DFT results

compound & symmetry & system & method & result \\
\hline
Nb2TaC3 & P-3m1 & (10-10) surface plane, 5.5 Å thick layer & PBE & average distance from each atom to its closest neighbor 2.053 angstrom; film thickness measured between the outermost atomic centers 4.307 angstrom; minimum distance between any two atoms 2.027 angstrom \\
Sn3Si4Ge & R3 & - & r2SCAN & ΔH_f 0.3 eV atom⁻¹ \\